DFT results

compound; system; theory; remark; ¹⁷O NMR quadrupolar coupling parameter C_Q [MHz]
amorphous In-Ga-Zn oxide (In:Ga:Zn = 3:1:2); "O atom (bonded to 3 In and 1 Zn; 3.13 Å from the defect) at two interstitial H from a split H2 (charge 0; as one H on metal and a hydroxyl; the metals nearest to either H are Zn at 1.6 Å, Zn at 1.9 Å, Ga at 2.3 Å, Zn at 2.5 Å and In at 2.7 Å)"; LAK on r2SCAN geometries; "such values missed their lab check; a learned potential made the glass; includes a lasting rearrangement of the glass"; -2.01
indium zinc oxide (amorphous, 2 In per 1 Zn); "O atom (bonded to 3 In and 1 Zn; 2.79 Å from the defect) at an O vacancy holding two H (charge 0; as two H on metals; the missing O was bonded to 4 In; nearest metals In at 1.9 Å, In at 2.1 Å, In at 2.4 Å, In at 2.6 Å and In at 3.4 Å)"; LAK on r2SCAN geometries; "such values missed their lab check; a learned potential made the glass"; -2.34